Mg/W co-substituted Pca2₁ HfO₂ (Mg on 3.12% of cation sites, W on 3.12% of cation sites), fully relaxed (zero stress), one Hf₃₀MgWO₆₄ SQS realization, single ferroelectric domain, Voigt axes 1 ∥ long lattice vector and 3 ∥ P counted from fluorite; HSE (remark: not checked against measurements); elastic constant C11 335 GPa; elastic constant C22 406 GPa; elastic constant C33 400 GPa; elastic constant C23 126 GPa; elastic constant C13 89 GPa; elastic constant C12 126 GPa